Calculated properties

PET-OMAD-S (machine-learned potential) gives Pt₄GeSi₃ (Pmc2₁) a ΔHf of -0.68 eV/atom.

SevenNet-l3i5 (machine-learned potential) predicts that Sr₂SnRuO₆ (P4/mmm) has a ΔHf of -1.91 eV/atom.

PBE+D2 predicts that NiSBr (Pmmn) (remark: doubtful: it includes the strain energy of another functional's geometry) has a ΔHf of -0.43 eV/atom.

optB86b-vdW gives Fe₃CoPd₃Ni₅ (Pmm2) a ΔHf of -0.03 eV/atom.

LDA gives WReS2Se2 (P-6m2) (remark: doubtful: it includes the strain energy of another functional's geometry) a ΔHf of -0.57 eV/atom.

PBE predicts that tetragonal pentatantalum trisilicide has a ΔHf of -0.61 eV/atom. Experiment gives it a formation enthalpy of -76 kcal/mol, or -0.412 eV/atom (298 K).

PBE+D3(BJ) gives Sc₂Te₃ (scandium(III) telluride) (R3̄m) a ΔHf of -1.18 eV/atom.

PBE predicts that In5As2Sb3 (I-4m2) has a ΔHf of -0.15 eV/atom.